Compound & Symmetry & Case & Theory & Remark & Energy of substitution [eV] \\
\hline
hexagonal tungsten monocarbide & - & Fe$_{\mathrm{W}}$ center, 1-in-18 replacement & r2SCAN+rVV10 & doubtful: it includes the strain energy of another functional's geometry & 2.59 \\
UFe2B6 & Immm & Se substituting for B (3-fold site), 1 in 18 & HSE & doubtful: it includes the strain energy of another functional's geometry & 4.37 \\